Calculated properties

formula	space group	functional	remark	alloy formation enthalpy from the P312 parent compounds RbCdSbCl<sub>6</sub> and RbCdSbBr<sub>6</sub> [meV per atom]
RbCdSbBr5Cl	P1	LDA	doubtful: it includes the strain energy of another functional's geometry	-1.510
RbCdSbBr₂Cl₄	C2, no. 5	HSE06	doubtful: it includes the strain energy of another functional's geometry	0.025